Simulation summary

TiHf2Se2Te4, neutral antisite Ti on the Te sublattice (next to 3 Hf) in a sheet, 27-atom simulation cell, with respect to the elemental phases
functional: hybrid DFT (HSE06)
remark: doubtful: it includes the strain energy of another functional's geometry
defect formation energy: 3.89 eV

orthorhombic indium(III) arsenate (InAsO4) (Cmcm), neutral In vacancy defect, 36-atom simulation cell, with respect to the elemental phases
functional: MACE-MPA-0 (machine-learned potential)
defect formation energy: 8.61 eV

AuGa5Te8 (C2), neutral Te interstitial, 56-atom cell, from the pure elements
functional: MS-B86bl
remark: doubtful: it includes the strain energy of another functional's geometry
defect formation energy: 1.79 eV

HfZrPtTe6 (P3m1), neutral Te vacancy (site 5 of 6), 36-atom cell, from the pure elements
functional: DFT (LDA)
remark: doubtful: it includes the strain energy of another functional's geometry
defect formation energy: 1.95 eV

monoclinic ZnHgCd4Te6 (Cm), neutral Te vacancy defect (site 1 of 6), 36-atom simulation cell, with respect to the elemental phases
functional: r2SCAN+D3(BJ)-ATM
defect formation energy: 2.84 eV

ZrSnS2Te2 (P-3m1), neutral Te vacancy, 24-atom cell, from the pure elements
functional: MACE-MPA-0 (machine-learned potential)
remark: doubtful: it includes the strain energy of another functional's geometry
defect formation energy: 0.26 eV

monoclinic Ge7Si4C (Cm), neutral antisite Ge on the Si sublattice (site 4 of 4), 36-atom simulation cell, with respect to the elemental phases
functional: PET-OMAD-S (machine-learned potential)
defect formation energy: 0.00 eV

cubic Ni4ScLa (F-43m), neutral Ni vacancy defect, 24-atom simulation cell, with respect to the elemental phases
functional: DFT (LDA)
remark: doubtful: it includes the strain energy of another functional's geometry
defect formation energy: 1.73 eV

hexagonal RhSrAs (P6_3/mmc), neutral Sr self-interstitial, 24-atom simulation cell, with respect to the elemental phases
functional: DFT (PBEsol)
defect formation energy: 2.39 eV

tetragonal SnGa3Ir4Ca2 (P-4m2), neutral Ga self-interstitial, 30-atom simulation cell, with respect to the elemental phases
functional: r2SCAN+SOC
remark: doubtful: it includes the strain energy of another functional's geometry
defect formation energy: 0.63 eV

monoclinic scandium(III) selenide (Sc2Se3) (C2/c), neutral Sc vacancy defect (site 1 of 2), supercell of 30 atoms, under selenium-rich conditions
functional: hybrid DFT (HSE06)
remark: doubtful: it includes the strain energy of another functional's geometry
defect formation energy: 3.47 eV

Ag2CuSnSe4 (I-42m), neutral Se-on-Sn antisite, 32-atom cell, from the pure elements
functional: hybrid DFT (HSE06)
remark: doubtful: it includes the strain energy of another functional's geometry
defect formation energy: 2.59 eV

monoclinic Bi2In2Sr2As (C2/m), neutral In vacancy defect, 28-atom simulation cell, with respect to the elemental phases
functional: r2SCAN+SOC
remark: doubtful: it includes the strain energy of another functional's geometry
defect formation energy: 0.86 eV

AlBrI2 (Cm), neutral Al interstitial, 36-atom cell, from the pure elements
functional: optPBE-vdW
remark: doubtful: it includes the strain energy of another functional's geometry
defect formation energy: 2.33 eV

tetragonal AgCsO (I4/mmm), neutral Cu interstitial defect, 36-atom simulation cell, with respect to the elemental phases
functional: r2SCAN+rVV10
remark: doubtful: it includes the strain energy of another functional's geometry
defect formation energy: 0.96 eV

ScNi2Au (P4/mmm), neutral Au-on-Sc antisite, 32-atom cell, from the pure elements
functional: DFT (PBEsol)
defect formation energy: 2.06 eV